Calculated properties

Calculations on TlInTeSe4 (space group I-4) with r2SCAN+rVV10 yield a bulk modulus of 24 GPa.
Calculations on platinum silicide (PtSi) (space group P2_12_12_1, orthorhombic) with r2SCAN meta-GGA yield a bulk modulus of 178 GPa.
Calculations on SrCa2Ru2Al2B (space group P4/mmm) with r2SCAN meta-GGA yield a bulk modulus of 48 GPa.
With r2SCAN+rVV10, we obtain for Th2Te3Se (space group P2_1/m, monoclinic) a bulk modulus of 76 GPa.